Calculated properties

- zinc cyanamide (ZnCN$_2$) (I-42d): r2SCAN average QTAIM charge of Zn 1.28 e, average QTAIM charge of C 1.80 e, average QTAIM charge of N -1.54 e
- TiCrMn (Amm2): r2SCAN product of resistivity and electron mean free path along the least favourable axis 34.1 ×10⁻¹⁶ Ω m²